Simulation summary

Crystal	System	Theory	Remark	Shortest bond from adsorbate Ru to surface Ru [Å]
tricarbonyl(2,3-dimethylbutadiene)ruthenium adsorbed on Ru(0001), with a quarter layer of O in hcp hollows (2×2)	0.99 intact molecules per nm²	vdW-DF2	at best metastable, as a reacted form is lower in r2SCAN+rVV10	2.85